## Ba5 O2 Sb2(110) surface in No. 9
r2SCAN meta-GGA results
surface energy: 0.51 J/m2

## Cu3AsSe4 in I-42m
r2SCAN meta-GGA results
calculated band gap: 0.00 eV
measured: band gap 0.88 eV (298 K)

## Ir3 Ni1 Pr2 in No. 166
r2SCAN meta-GGA results
density: 13.96 g/cm³
energy above competing phases: -7 meV/atom
states at Fermi level: 0.64 per eV per atom

## Au2 In1 Tb2 in No. 127
r2SCAN+rVV10 results
density: 11.91 g/cm³
energy above competing phases: -10 meV/atom
states at Fermi level: 0.63 per eV per atom

## WNi6Al in P4/mmm, (112) surface
r2SCAN meta-GGA results
adsorption energy of whole H2S in r2SCAN: -0.86 eV

## Cd1 Cu1 Ga1 S3 in No. 81
r2SCAN+rVV10 results
magnetic moment: 0.00 μB/atom

## H3 N1 Rb2 Sn2 in No. 14
r2SCAN+rVV10 results
volume: 24.1 Å³/atom

## Cu6 Pt5(01-111) surface in No. 166, slab: large
RPBE results
adsorption energy of O by RPBE: 1.20 eV

## Ag2 Hg1 Se4 Si1(103) surface in No. 121
r2SCAN meta-GGA results
surface energy: 0.31 J/m2

## Bi1 In1 Te2 in No. 160
DFT (PBEsol) results
bulk modulus: 32 GPa

## Rh5 Sc2 Si1 in No. 65
r2SCAN meta-GGA results
volume: 14.5 Å³/atom

## AgMg3Se4 in Pm-3m
r2SCAN+rVV10 results
formation energy: -1.12 eV/atom

## Ag3 Ge5 P6 in No. 217, selenium in an interstitial position
the study of a defect (r2SCAN, against HSE06's band edges) results
defect's formation energy in mid-gap, under the growth that favours it: 1.62 eV
interstitial's formation energy in mid-gap, from its element: 1.16 eV

## Ni5 Si2(130) surface in No. 66
r2SCAN meta-GGA results
remark: on (130), O next to Si, H to Ni
barrier to splitting adsorbed H2O in r2SCAN: 0.98 eV
barrier to splitting gaseous H2O in r2SCAN: 0.34 eV
energy of H2O's fragments side by side in r2SCAN: -1.12 eV
transition-state energy for splitting H2O in r2SCAN: 0.343 eV

## Sc5 Tl4 in No. 193
r2SCAN+rVV10 results
remark: the magnetic order is undecided
largest atomic moment: 0.21 μB
magnetisation: 0.05 T
size of the spin polarisation at Fermi level: 32 %
lead of parallel spins over the best other order: 1 meV per magnetic atom

## CuAlGeTe4 in I-4
HSE06 hybrid DFT results
calculated band gap: 0.78 eV

## O1 Pb1 Zr3 in No. 63
r2SCAN meta-GGA results
bulk modulus: 136 GPa

## Rh2BiSb in P-6m2
r2SCAN+rVV10 results
volume: 19.8 Å³/atom

## ZrGe2O6 in P-31m
a fit to the RPA's screening (on r2SCAN's bands) results
inverse range of the screening: 1.49 Å⁻¹

## Al1 Cd1 Cl4 in No. 2
r2SCAN+rVV10 results
volume: 26.7 Å³/atom

## SrGaSn in P63/mmc
r2SCAN+rVV10 results
density: 5.47 g/cm³
energy above competing phases: -20 meV/atom
cohesive energy: 3.47 eV/atom
states at Fermi level: 0.16 per eV per atom

## Ga1 N1 Ti1 V1 in No. 186
r2SCAN meta-GGA results
magnetic moment: 0.00 μB/atom

## B1 Sb1 in No. 216
r2SCAN meta-GGA results
bulk modulus: 105 GPa

## Ba8 Nb7 Ni1 O28 in No. 8
r2SCAN meta-GGA results
volume: 20.2 Å³/atom